Simulation summary

Crystal & Space group & Case & Theory & Remark & Result & observed \\
\hline
TiMo$_{2}$ & Cmcm & - & PBEsol & - & N(E) within ~0.2 eV of E$_{F}$ 0.865 states/eV per atom; Voigt–Reuss–Hill shear modulus 76.83 GPa; E$_{Hill}$ 206.1 GPa; intraband plasma frequency ω$_{p}$ (isotropic average) 6.009 eV; orientationally averaged ρλ figure of merit 7.336 10⁻¹⁶ Ω m²; Voigt-Reuss-Hill Poisson ratio ν$_{VRH}$ 0.342 & - \\
LiAl$_{3}$ & Cmmm & lattice fixed to that of ZnAl$_{3}$ & HSE06 & - & N(E) within ~0.2 eV of E$_{F}$ 0.358 states/eV per atom; average electron speed at the Fermi level 10.81 10⁵ m/s & - \\
CaCuAs & P63/mmc & - & vdW-DF3-opt1 & doubtful: the average over energy may be far from the value at the Fermi level itself, and can even change the other way & N(E) within ~0.2 eV of E$_{F}$ 0.153 states/eV per atom & - \\
LuWO4 & Cmmm & - & r²SCAN & doubtful: a missing or small moment may come from starting with too little spin, or none & N(E) within ~0.2 eV of E$_{F}$ 0.430 states/eV per atom & - \\
CuAgZn$_{2}$ & Fm$\bar{3}$m & lattice fixed to that of PdAgZn$_{2}$ & r²SCAN & - & N(E) within ~0.2 eV of E$_{F}$ 0.240 states/eV per atom; average electron speed at the Fermi level 14.36 10⁵ m/s; intraband plasma frequency ω$_{p}$ (isotropic average) 9.558 eV; orientationally averaged ρλ figure of merit 7.923 10⁻¹⁶ Ω m² & - \\
Ca$_{2}$PdSn & P4/mmm & - & r2SCAN+SOC & doubtful & N(E) within ~0.2 eV of E$_{F}$ 0.327 states/eV per atom; average electron speed at the Fermi level 7.981 10⁵ m/s & - \\
NbTa$_{2}$Mo & F$\bar{4}$3m & lattice fixed to that of NbW$_{2}$Mo & SCAN+rVV10 & - & N(E) within ~0.2 eV of E$_{F}$ 0.949 states/eV per atom & - \\
Au$_{3}$AgZn$_{4}$ & R$\bar{3}$m & pressurized to 5 GPa & PBEsol+D3(BJ) & - & N(E) within ~0.2 eV of E$_{F}$ 0.236 states/eV per atom & - \\
NbTi$_{2}$C$_{2}$N & Amm2 & - & optPBE-vdW & - & N(E) within ~0.2 eV of E$_{F}$ 0.926 states/eV per atom & - \\
Pt3Si & Pm-3m & - & r²SCAN & - & N(E) within ~0.2 eV of E$_{F}$ 0.348 states/eV per atom; average electron speed at the Fermi level 3.425 10⁵ m/s & - \\
RuAl$_{7}$ & P$\bar{1}$ & - & PBEsol & - & N(E) within ~0.2 eV of E$_{F}$ 0.457 states/eV per atom; Voigt–Reuss–Hill shear modulus 43.68 GPa; E$_{Hill}$ 116.3 GPa; Voigt-Reuss-Hill Poisson ratio ν$_{VRH}$ 0.331; longitudinal wave speed c$_{L}$ in a polycrystal 6.587 km/s; transverse sound velocity v$_{t}$ of the polycrystalline aggregate 3.309 km/s & - \\
MnIn & Pm$\bar{3}$m & - & PBEsol & not the ground state & N(E) within ~0.2 eV of E$_{F}$ 0.927 states/eV per atom; average electron speed at the Fermi level 3.462 10⁵ m/s; spin polarization around the Fermi energy -59.61 %; largest atomic spin magnetic moment 3.174 μB & - \\
Ba$_{2}$IrO$_{4}$ & I4/mmm & - & LDA & - & N(E) within ~0.2 eV of E$_{F}$ 0.538 states/eV per atom & - \\
Pt$_{5}$GaP & P4/mmm & - & LDA & - & N(E) within ~0.2 eV of E$_{F}$ 0.164 states/eV per atom & - \\
Pt$_{3}$GeSi$_{2}$ & C222 & - & LDA (VWN) & - & N(E) within ~0.2 eV of E$_{F}$ 0.404 states/eV per atom & - \\
B19 TiAu & Pmma & - & r2SCAN+rVV10 & doubtful: the average over energy may be far from the value at the Fermi level itself, and can even change the other way & N(E) within ~0.2 eV of E$_{F}$ 0.732 states/eV per atom & - \\
SrAgGe$_{3}$ & I4mm & - & WC & - & N(E) within ~0.2 eV of E$_{F}$ 0.282 states/eV per atom & - \\
ScTiPt$_{2}$ & P4/mmm & lattice fixed to that of ScTiNi$_{2}$ & HSE06 & - & N(E) within ~0.2 eV of E$_{F}$ 0.696 states/eV per atom; average electron speed at the Fermi level 5.747 10⁵ m/s & - \\
MnCo$_{2}$Sn & Fm$\bar{3}$m & +1.5% axial strain in the [110] direction & OFR2 & - & N(E) within ~0.2 eV of E$_{F}$ 0.367 states/eV per atom; average electron speed at the Fermi level 5.061 10⁵ m/s; spin polarization around the Fermi energy 66.01 %; largest atomic spin magnetic moment 3.275 μB & unstrained MnCo2Sn (L2_1, Fm-3m): ordered moment 3.6 μB (for Mn) \\
In$_{3}$NAs$_{2}$ & P3m1 & biaxially strained by +2% in the (10$\bar{1}$0) plane, cell otherwise fixed & LDA & - & N(E) within ~0.2 eV of E$_{F}$ 0.142 states/eV per atom; strain energy 9.361 meV atom⁻¹; mean biaxial stress (tension positive) 3.085 GPa & - \\
HfTiMoPd & P4mm & - & PBEsol & - & N(E) within ~0.2 eV of E$_{F}$ 0.669 states/eV per atom; average electron speed at the Fermi level 3.634 10⁵ m/s; Voigt–Reuss–Hill shear modulus 59.98 GPa; E$_{Hill}$ 161.3 GPa; second-order elastic constant C$_{11}$ 267.4 GPa; second-order elastic constant C$_{12}$ 138.6 GPa & - \\
MgLaGe$_{2}$ & P4/mmm & - & optPBE-vdW & - & N(E) within ~0.2 eV of E$_{F}$ 0.506 states/eV per atom; average electron speed at the Fermi level 6.856 10⁵ m/s; Voigt–Reuss–Hill shear modulus 32.70 GPa; E$_{Hill}$ 82.34 GPa; second-order elastic constant C$_{11}$ 88.65 GPa; second-order elastic constant C$_{12}$ 32.87 GPa & - \\
YNiCuSi$_{2}$ & I$\bar{4}$m2 & - & WC & - & N(E) within ~0.2 eV of E$_{F}$ 0.387 states/eV per atom & - \\
TiNi$_{4}$Au & F$\bar{4}$3m & - & r²SCAN & - & N(E) within ~0.2 eV of E$_{F}$ 0.611 states/eV per atom & - \\